Calculations on NaMgGa(SO$_4$)$_3$ (space group R3c) with r²SCAN yield an EFG V$_{zz}$ (S) of -2.29 ×10²¹ V/m², an EFG asymmetry (S) of 0.56, an absolute value of eQV_zz/h at the sulfur nucleus of 3.84 MHz and a highest NQR transition frequency for S of 2.01 MHz.
With r²SCAN, we obtain for ScMg3Zr3 (space group P63/m) an EFG V$_{zz}$ (Sc) of 0.95 ×10²¹ V/m², an EFG asymmetry (Sc) of 0.00, an absolute value of eQV_zz/h at the scandium nucleus of 5.04 MHz, a highest NQR transition frequency for Sc of 1.08 MHz, an EFG V$_{zz}$ (Mg) of -0.61 ×10²¹ V/m² and an EFG asymmetry (Mg) of 0.11.
With r2SCAN+rVV10, we obtain for Na$_2$Hf(OH)$_6$ (space group R$\bar{3}$) an EFG V$_{zz}$ (H) of 4.35 ×10²¹ V/m², an EFG asymmetry (H) of 0.02, an absolute value of eQV_zz/h at the hydrogen nucleus of 0.300 MHz and a highest NQR transition frequency for H of 0.227 MHz.
With r²SCAN, we obtain for Hf$_2$MoAl (space group P4/mmm) an EFG V$_{zz}$ (Hf) of 3.27 ×10²¹ V/m², an EFG asymmetry (Hf) of 0.00, an absolute value of eQV_zz/h at the hafnium nucleus of 267 MHz, a highest NQR transition frequency for Hf of 57.2 MHz, an EFG V$_{zz}$ (Mo) of 7.74 ×10²¹ V/m² and an EFG asymmetry (Mo) of 0.00.
Calculations on KCeTe$_2$ (space group R$\bar{3}$m) with r2SCAN+rVV10 yield an EFG V$_{zz}$ (K) of -0.65 ×10²¹ V/m², an EFG asymmetry (K) of 0.00, an absolute value of eQV_zz/h at the potassium nucleus of 0.951 MHz, a highest NQR transition frequency for K of 0.476 MHz, an EFG V$_{zz}$ (Te) of 0.23 ×10²¹ V/m² and an EFG asymmetry (Te) of 0.11.
Calculations on Ti$_2$Nb$_2$Rh (space group I4/mmm) with r²SCAN yield an EFG V$_{zz}$ (Ti) of -0.16 ×10²¹ V/m², an EFG asymmetry (Ti) of 0.00, an absolute value of eQV_zz/h at the titanium nucleus of 0.953 MHz, a highest NQR transition frequency for Ti of 0.204 MHz, an EFG V$_{zz}$ (Nb) of 4.22 ×10²¹ V/m² and an EFG asymmetry (Nb) of 0.00.
With r2SCAN+U, we obtain for Ac$_2$CdMnO$_6$ (space group C2/m) an EFG V$_{zz}$ (Cd) of -2.26 ×10²¹ V/m², an EFG asymmetry (Cd) of 0.48, an EFG V$_{zz}$ (Mn) of 0.51 ×10²¹ V/m², an EFG asymmetry (Mn) of 0.60, an absolute value of eQV_zz/h at the manganese nucleus of 4.04 MHz and a highest NQR transition frequency for Mn of 1.14 MHz.
Calculations on Zr3Co2Ge3 (space group Cmcm) with r²SCAN yield an EFG V$_{zz}$ (Co) of 4.32 ×10²¹ V/m², an EFG asymmetry (Co) of 0.86, an absolute value of eQV_zz/h at the cobalt nucleus of 43.9 MHz and a highest NQR transition frequency for Co of 8.66 MHz.
Calculations on C$_{12}$H$_{13}$NO$_3$ (space group P2$_1$) with r2SCAN+rVV10 yield an EFG V$_{zz}$ (N) of -7.57 ×10²¹ V/m², an EFG asymmetry (N) of 0.31, an absolute value of eQV_zz/h at the nitrogen nucleus of 3.74 MHz and a highest NQR transition frequency for N of 3.10 MHz.
With r2SCAN+U, we obtain for Br8KPb2U (space group P2/m) an EFG V$_{zz}$ (K) of 0.45 ×10²¹ V/m², an EFG asymmetry (K) of 0.89, an absolute value of eQV_zz/h at the potassium nucleus of 0.656 MHz, a highest NQR transition frequency for K of 0.368 MHz, an EFG V$_{zz}$ (Pb) of -7.89 ×10²¹ V/m² and an EFG asymmetry (Pb) of 0.37.
Calculations on ScHf$_3$ (space group Imm2) with r²SCAN yield an EFG V$_{zz}$ (Sc) of 1.65 ×10²¹ V/m², an EFG asymmetry (Sc) of 0.98, an absolute value of eQV_zz/h at the scandium nucleus of 8.80 MHz and a highest NQR transition frequency for Sc of 1.69 MHz.
With r2SCAN+rVV10, we obtain for Cs$_3$NaAu$_2$As$_2$ (space group Pm) an EFG V$_{zz}$ (Na) of 1.08 ×10²¹ V/m², an EFG asymmetry (Na) of 0.66, an absolute value of eQV_zz/h at the sodium nucleus of 2.73 MHz and a highest NQR transition frequency for Na of 1.46 MHz.
With r²SCAN, we obtain for AcAg$_2$Zn$_3$ (space group P6/mmm) an EFG V$_{zz}$ (Ac) of 9.79 ×10²¹ V/m², an EFG asymmetry (Ac) of 0.00, an EFG V$_{zz}$ (Ag) of -7.68 ×10²¹ V/m², an EFG asymmetry (Ag) of 0.00, an EFG V$_{zz}$ (Zn) of -2.97 ×10²¹ V/m² and an EFG asymmetry (Zn) of 0.24.
With r2SCAN+rVV10, we obtain for BaSrNi (space group P2$_1$/m) an EFG V$_{zz}$ (Ba) of -5.32 ×10²¹ V/m², an EFG asymmetry (Ba) of 0.15, an absolute value of eQV_zz/h at the barium nucleus of 30.3 MHz, a highest NQR transition frequency for Ba of 15.2 MHz, an EFG V$_{zz}$ (Sr) of 4.40 ×10²¹ V/m² and an EFG asymmetry (Sr) of 0.62.
Calculations on Ba$_2$CaMg$_3$Sn$_4$ (space group P$\bar{4}$m2) with r²SCAN yield an EFG V$_{zz}$ (Ba) of 3.89 ×10²¹ V/m², an EFG asymmetry (Ba) of 0.71, an absolute value of eQV_zz/h at the barium nucleus of 22.2 MHz, a highest NQR transition frequency for Ba of 12.0 MHz, an EFG V$_{zz}$ (Ca) of -0.69 ×10²¹ V/m² and an EFG asymmetry (Ca) of 0.00.
With r2SCAN+rVV10, we obtain for trigonal In$_2$S$_3$ an EFG V$_{zz}$ (In) of 9.30 ×10²¹ V/m², an EFG asymmetry (In) of 0.00, an absolute value of eQV_zz/h at the indium nucleus of 174 MHz and a highest NQR transition frequency for In of 28.9 MHz.
With r²SCAN, we obtain for ScRuH (space group Pmma) an EFG V$_{zz}$ (Sc) of 0.53 ×10²¹ V/m², an EFG asymmetry (Sc) of 0.57, an absolute value of eQV_zz/h at the scandium nucleus of 2.81 MHz, a highest NQR transition frequency for Sc of 0.582 MHz, an EFG V$_{zz}$ (Ru) of -1.88 ×10²¹ V/m² and an EFG asymmetry (Ru) of 0.67.
With r²SCAN, we obtain for LaAg$_2$Sn$_2$ (space group P4/nmm) an EFG V$_{zz}$ (La) of 5.28 ×10²¹ V/m², an EFG asymmetry (La) of 0.00, an absolute value of eQV_zz/h at the lanthanum nucleus of 26.3 MHz and a highest NQR transition frequency for La of 5.63 MHz.
Calculations on EuPdGa$_3$ (space group Cmcm) with r²SCAN yield an EFG V$_{zz}$ (Eu) of -4.77 ×10²¹ V/m², an EFG asymmetry (Eu) of 0.26, an absolute value of eQV_zz/h at the europium nucleus of 104 MHz, a highest NQR transition frequency for Eu of 30.8 MHz, an EFG V$_{zz}$ (Pd) of 4.18 ×10²¹ V/m² and an EFG asymmetry (Pd) of 0.45.
With r²SCAN, we obtain for Fr$_2$LuAgF$_6$ (space group Fm$\bar{3}$m) an EFG V$_{zz}$ (Fr) of 0.00 ×10²¹ V/m², an EFG V$_{zz}$ (Ag) of 0.00 ×10²¹ V/m², an EFG V$_{zz}$ (Lu) of 0.00 ×10²¹ V/m², an EFG V$_{zz}$ (F) of 3.59 ×10²¹ V/m² and an EFG asymmetry (F) of 0.00.
Calculations on Y$_2$CuAl$_2$ (space group C2/m) with r²SCAN yield an EFG V$_{zz}$ (Cu) of 2.16 ×10²¹ V/m², an EFG asymmetry (Cu) of 0.16, an absolute value of eQV_zz/h at the copper nucleus of 11.5 MHz and a highest NQR transition frequency for Cu of 5.78 MHz.
Calculations on Zr$_2$WIn (space group P4/mmm) with r²SCAN yield an EFG V$_{zz}$ (In) of -2.89 ×10²¹ V/m², an EFG asymmetry (In) of 0.00, an absolute value of eQV_zz/h at the indium nucleus of 53.9 MHz and a highest NQR transition frequency for In of 8.99 MHz.
With r2SCAN+rVV10, we obtain for La$_2$YSb$_3$ (space group Immm) an EFG V$_{zz}$ (La) of -1.01 ×10²¹ V/m², an EFG asymmetry (La) of 0.37, an absolute value of eQV_zz/h at the lanthanum nucleus of 5.02 MHz, a highest NQR transition frequency for La of 1.06 MHz, an EFG V$_{zz}$ (Y) of 2.02 ×10²¹ V/m² and an EFG asymmetry (Y) of 0.11.
Calculations on Ba2VO4 (space group P21/c) with r2SCAN+U yield an EFG V$_{zz}$ (V) of -4.71 ×10²¹ V/m², an EFG asymmetry (V) of 0.34, an absolute value of eQV_zz/h at the vanadium nucleus of 5.92 MHz and a highest NQR transition frequency for V of 1.25 MHz.
With r²SCAN, we obtain for Sr2Ni3Sn5 (space group Ibam) an EFG V$_{zz}$ (Sr) of 1.42 ×10²¹ V/m², an EFG asymmetry (Sr) of 0.26, an absolute value of eQV_zz/h at the strontium nucleus of 10.5 MHz and a highest NQR transition frequency for Sr of 1.74 MHz.
Calculations on Sc$_2$Pd$_4$Sn$_3$ (space group P$\bar{3}$m1) with r²SCAN yield an EFG V$_{zz}$ (Sc) of 0.34 ×10²¹ V/m², an EFG asymmetry (Sc) of 0.00, an absolute value of eQV_zz/h at the scandium nucleus of 1.81 MHz and a highest NQR transition frequency for Sc of 0.387 MHz.
With r²SCAN, we obtain for YSc$_2$MgC (space group P4/mmm) an EFG V$_{zz}$ (Y) of -16.3 ×10²¹ V/m², an EFG asymmetry (Y) of 0.00, an EFG V$_{zz}$ (Sc) of -10.6 ×10²¹ V/m², an EFG asymmetry (Sc) of 0.09, an absolute value of eQV_zz/h at the scandium nucleus of 56.6 MHz and a highest NQR transition frequency for Sc of 12.1 MHz.
With r²SCAN, we obtain for Ba2LaBiO6 (space group I4/m) an EFG V$_{zz}$ (Ba) of -11.1 ×10²¹ V/m², an EFG asymmetry (Ba) of 0.00, an absolute value of eQV_zz/h at the barium nucleus of 63.3 MHz, a highest NQR transition frequency for Ba of 31.7 MHz, an EFG V$_{zz}$ (La) of -0.141 ×10²¹ V/m² and an EFG asymmetry (La) of 0.00.
With r2SCAN+rVV10, we obtain for Cs$_2$NaRhBr$_6$ (space group P$\bar{3}$m1) an EFG V$_{zz}$ (Cs) of 4.76 ×10²¹ V/m², an EFG asymmetry (Cs) of 0.00, an absolute value of eQV_zz/h at the cesium nucleus of 0.395 MHz, a highest NQR transition frequency for Cs of 0.085 MHz, an EFG V$_{zz}$ (Na) of -0.31 ×10²¹ V/m² and an EFG asymmetry (Na) of 0.00.
Calculations on PbSe3 (space group P21/m) with r2SCAN+rVV10 yield an EFG V$_{zz}$ (Pb) of 7.02 ×10²¹ V/m² and an EFG asymmetry (Pb) of 0.43.
With r2SCAN+rVV10, we obtain for C$_{32}$H$_{26}$N$_2$O$_2$S$_4$ (space group P$\bar{1}$) an EFG V$_{zz}$ (O) of -14.3 ×10²¹ V/m², an EFG asymmetry (O) of 0.11, an absolute value of eQV_zz/h at the oxygen nucleus of 8.85 MHz, a highest NQR transition frequency for O of 2.65 MHz, an EFG V$_{zz}$ (N) of -6.09 ×10²¹ V/m² and an EFG asymmetry (N) of 0.14.
With r²SCAN, we obtain for YPd$_3$Pt$_2$ (space group R$\bar{3}$m) an EFG V$_{zz}$ (Y) of -2.06 ×10²¹ V/m², an EFG asymmetry (Y) of 0.00, an EFG V$_{zz}$ (Pd) of 9.77 ×10²¹ V/m², an EFG asymmetry (Pd) of 0.47, an absolute value of eQV_zz/h at the palladium nucleus of 156 MHz and a highest NQR transition frequency for Pd of 45.0 MHz.